With vdW-DF-cx, we obtain for Pt2Bi3Sb (No. 4) a mean atomic volume of 24.8 Å^3/atom. Calculations on Sr18Ni13O42 (P1) with r²SCAN+U yield a mean atomic volume of 12.7 Å^3/atom.